Calculated properties

crystal & space group & case & theory & remark & minimum eigenvalue of ΔP$_{ij}$ = P$_{ij}$(saddle) − ⟨P$_{ij}$(ground state)⟩, averaged over orientations, P being the elastic dipole tensor (positive for expansion) [eV] & middle principal value of the elastic dipole difference between the transition state and the orientational average of the ground state, positive for expansion [eV] & largest eigenvalue of ΔP$_{ij}$ = P$_{ij}$(saddle) − ⟨P$_{ij}$(ground state)⟩ averaged over orientations (positive for lattice expansion) [eV] \\
\hline
cubic calcium fluoride & - & In$_\text{i}$ migration, path: the lowest for long-range travel, charge +1 & r2SCAN & depends on the cell's size; a rival form or path lies close; not checked against measurements & -6.7 & -3.0 & 9.0 \\
wurtzite beryllium oxide & #186 & Ti$_\text{i}$ migration, path: the lowest for long-range travel within one plane, charge +2 & r2SCAN & the supercell may bias an open shell's anisotropy; not checked against measurements & -8.3 & -0.6 & 6.5 \\